First-principles data

- low-density amorphous InGaZnO₄ (5.53 g/cm³), Zn atom (bonded to 4 O; 3.99 Å from the defect) at an O vacancy holding one H (charge +1; as H on metal; the missing O was bonded to 2 In and 1 Ga; nearest metals In at 2.1 Å, In at 2.2 Å, Ga at 2.9 Å, Zn at 3.8 Å and Zn at 4.1 Å): r2SCAN (remark: not checked against measurements; a learned potential made the glass; without the cell's charged background, about 0.2 eV higher per unit of positive charge; with the core hole its sign may differ) initial-state Zn 1s binding-energy shift (relative to its element's mean in the defect-free film) 0.12 eV, initial-state Zn 1s binding-energy shift (relative to the same atom without the defect) 0.04 eV
- amorphous In-Zn-O with In:Zn = 1:3, Zn atom (bonded to 4 O; 2.49 Å from the defect) at interstitial H (charge +1; as a hydroxyl; nearest metals Zn at 2.5 Å, Zn at 2.5 Å, Zn at 2.5 Å, Zn at 2.6 Å and Zn at 2.7 Å): r2SCAN (remark: not checked against measurements; a learned potential made the glass; without the cell's charged background, about 0.2 eV higher per unit of positive charge; with the core hole its sign may differ) initial-state Zn 1s binding-energy shift (relative to its element's mean in the defect-free film) 0.37 eV, initial-state Zn 1s binding-energy shift (relative to the same atom without the defect) 0.07 eV
- a-InGaZnO (In:Ga:Zn = 1:3:6), Zn atom (bonded to 4 O; 2.36 Å from the defect) at interstitial H (charge +1; as a hydroxyl; nearest metals Zn at 2.4 Å, Ga at 2.4 Å, Ga at 2.5 Å, Ga at 2.5 Å and Zn at 2.6 Å): r2SCAN (remark: not checked against measurements; a learned potential made the glass; includes a lasting rearrangement of the glass; without the cell's charged background, about 0.2 eV higher per unit of positive charge; with the core hole its sign may differ) initial-state Zn 1s binding-energy shift (relative to its element's mean in the defect-free film) 0.16 eV, initial-state Zn 1s binding-energy shift (relative to the same atom without the defect) 0.02 eV